{"formula": "Fr9BiSb2", "sg": "Immm, no. 71", "xc": "r²SCAN", "enthalpy of mixing ΔH_mix from the Fm-3m end members Fr3Bi and Fr3Sb [meV per atom]": 0.247}